PH3 on clean F-43m ZnS(110) (non-dissociative adsorption, θ = 0.82 nm⁻²) was studied in RPBE-D3//r2SCAN+rVV10 (remark: the same calculation in r2SCAN+rVV10 missed its lab check), where its adsorption energy (negative if bound) equals -0.66 eV.
Within r2SCAN+rVV10//rev-vdW-DF2, Mo((CH3)3CN)2Cl2 adsorbed on Mo(110) precovered with 5.7 CH3 per nm² (supercell area of 1.75 nm²) (remark: the same calculation in rev-vdW-DF2 missed its lab check on clean surfaces; a ligand has nearly left the adsorbed molecule) is found to have an adsorption energy E_ads (negative = bound) of -2.94 eV.
Within r2SCAN+rVV10//rev-vdW-DF2, Si2Cl6/C54-TiSi2(111) (Si-terminated, Si precoverage 8.8 nm⁻²) (supercell area of 1.36 nm²) (remark: the same calculation in rev-vdW-DF2 missed its lab check on clean surfaces) is found to have an adsorption energy E_ads (negative = bound) of -0.54 eV and a change in adsorption energy relative to the clean surface (positive = weaker binding) of -0.04 eV.
SiH3Cl adsorbed on Si-terminated IrSi(011) (axes b < a < c) precovered with 4.4 PF3 per nm² (supercell area of 1.57 nm²) was studied in optB88-vdW//rev-vdW-DF2 (remark: the same calculation in rev-vdW-DF2 missed its lab check on clean surfaces), where its adsorption energy E_ads (negative = bound) equals -0.40 eV.
Within r2SCAN+rVV10, OH adsorbed on hydroxylated monoclinic ZrO2(-111), with 2.3 terminal OH, 2.3 bridging OH and 2.3 H2O per nm² (non-dissociative adsorption, θ = 0.75 nm⁻²) (remark: not checked against measurements) is found to have an adsorption energy (negative if bound) of -1.37 eV.
WF6 on NH2/H-terminated GaN(10-10), one NH2 per top Ga and one H per top N (non-dissociative adsorption, θ = 1.01 nm⁻²) was studied in r2SCAN+rVV10 (remark: not checked against measurements; a bond of the surface opens), where its adsorption energy (negative if bound) equals -1.60 eV.
MeCpH(ads) on Rh(100) (MeCpH: 1-methylcyclopentadiene) was studied in rev-vdW-DF2 (remark: this method missed its lab check), where its adsorption energy E_ads (negative = bound) equals -2.65 eV and its formation energy w.r.t. CH4(g) + H2(g) equals 3.82 eV.
Within r2SCAN+rVV10//rev-vdW-DF2, SiCl4 adsorbed on the CO-precovered Si-terminated Mo3Si(110) surface (3.0 CO/nm²) (supercell area of 1.35 nm²) (remark: the same calculation in rev-vdW-DF2 missed its lab check on clean surfaces) is found to have an adsorption energy E_ads (negative = bound) of -0.51 eV and a change in adsorption energy relative to the clean surface (positive = weaker binding) of -0.04 eV.
O3 adsorbed on C2H5-precovered Ru(0001) with 4.9 C2H5 per nm² (supercell area of 1.02 nm²) was studied in rev-vdW-DF2 (remark: this method missed its lab check on clean surfaces; includes a transfer of charge that depends on the cell, and is probably overstated; an adsorbed state may be short-lived; only a state on top of the layer, and a chemisorbed one may have been missed; it may split as it lands; the layer has a lower arrangement that the search missed; the search may have missed a lower arrangement of the layer), where its adsorption energy E_ads (negative = bound) equals -1.09 eV.
Within r2SCAN+rVV10, SiH2Cl2 adsorbed on amorphous Ta2O5 with 4.7 OH per nm² (coverage 0.79 per nm², intact) (remark: not checked against measurements; one small patch, and a learned potential made the glass; the surface is metastable, as it has a lower form; at best metastable, as a reacted form is lower in r2SCAN+rVV10) is found to have an adsorption energy (negative if bound) of -0.95 eV.
Within rev-vdW-DF2//r2SCAN+rVV10, SiHMe3 adsorbed on fluorinated rutile SnO2(110), with 4.7 terminal F and 4.7 bridging F per nm² (non-dissociative adsorption, θ = 0.78 nm⁻²) (remark: not checked against measurements; depends on the slab's thickness; at best metastable, as a reacted form is lower in r2SCAN+rVV10) is found to have an adsorption energy (negative if bound) of -0.44 eV.
Within rev-vdW-DF2, SiH2I2 adsorbed on Ni/Si-terminated NiSi(111) precovered with 1.9 ethylcyclopentadienyl groups per square nanometre (supercell area of 1.54 nm²) (remark: this method missed its lab check on clean surfaces) is found to have an adsorption energy E_ads (negative = bound) of -1.00 eV.
CoCp(CO)2 adsorbed on a free monolayer of h-BN (non-dissociative adsorption, θ = 0.74 nm⁻²) was studied in rev-vdW-DF2//r2SCAN+rVV10 (remark: not checked against measurements), where its adsorption energy (negative if bound) equals -0.46 eV.
HNMe2 adsorbed on bare amorphous Al2O3 (coverage 0.90 per nm², intact) was studied in r2SCAN+rVV10 (remark: not checked against measurements; one small patch, and a learned potential made the glass), where its adsorption energy (negative if bound) equals -1.91 eV.
AlH2(acac) on Al-terminated Ni2Al3(10-11) (acac: acetylacetonate) was studied in r2SCAN+rVV10//rev-vdW-DF2 (remark: the same calculation in rev-vdW-DF2 missed its lab check; a bond is so stretched that an adsorbate may be little more than its pieces), where its adsorption energy E_ads (negative = bound) equals -3.29 eV and its reaction energy to form it from solid aluminum and gaseous CH4, H2O and H2 equals 1.64 eV.
Within ωB97M-V//r2SCAN+rVV10, SiH2(NHtBu)2 adsorbed on Si(110), with one H on each top Si atom (non-dissociative adsorption, θ = 0.60 nm⁻²) (remark: not checked against measurements) is found to have an adsorption energy (negative if bound) of -0.63 eV.